Calculated properties

HSE06 run on Tl2UTe2Br2 in P-1, No. 2 finished: calculated Eg (direct) = 1.53 eV
HSE06 run on Eu(SeO3)Br in Pnma finished: calculated Eg (direct) = 2.26 eV
HSE06 run on CsAcSnS3 in P21/m, No. 11 finished: calculated Eg (direct) = 1.81 eV, calculated E_gap with SO coupling = 1.64 eV, calculated minimum direct band gap with spin-orbit coupling = 1.79 eV
HSE06 run on Tl4PuSe4 in C2/m, No. 12 finished: calculated Eg (direct) = 0.93 eV
HSE06 run on Ni2AlO4 in Imma, No. 74 finished: calculated Eg (direct) = 0.48 eV
HSE06 run on Ba2Mg(BO3)2 in R-3m, No. 166 finished: calculated Eg (direct) = 6.61 eV, calculated E_gap with SO coupling = 6.62 eV
HSE06 run on Al2CO in P-4m2 finished: calculated Eg (direct) = 2.33 eV, calculated E_gap with SO coupling = 1.94 eV
HSE06 run on Sr2CuReN4 in P21/m, No. 11 finished: calculated Eg (direct) = 1.98 eV, calculated E_gap with SO coupling = 1.79 eV, calculated minimum direct band gap with spin-orbit coupling = 1.97 eV
r2SCAN+U run on In3NpF7 in Cm, No. 8 finished: calculated Eg (direct) = 1.89 eV, calculated E_gap with SO coupling = 1.91 eV
r2SCAN run on PbBeGeO4 in Cm finished: calculated Eg (direct) = 4.48 eV, calculated E_gap with SO coupling = 4.01 eV
HSE06 run on Ce3NbO7 in Cmcm, No. 63 finished: calculated Eg (direct) = 2.06 eV
HSE06 run on Ag2HgSiO4 in Fmm2 finished: calculated Eg (direct) = 1.51 eV, calculated E_gap with SO coupling = 1.09 eV, calculated minimum direct band gap with spin-orbit coupling = 1.49 eV
HSE06 run on Rb3SbO4 in I-42m finished: calculated Eg (direct) = 4.22 eV, calculated E_gap with SO coupling = 4.13 eV, calculated minimum direct band gap with spin-orbit coupling = 4.22 eV
HSE06 run on Ba2CuMgNi2F14 in P-1, No. 2 finished: calculated Eg (direct) = 0.66 eV
HSE06 run on BaPuO4 in Pbcm, No. 57 finished: calculated Eg (direct) = 2.49 eV
HSE06 run on Tl3Br7F in Cm, No. 8 finished: calculated Eg (direct) = 1.40 eV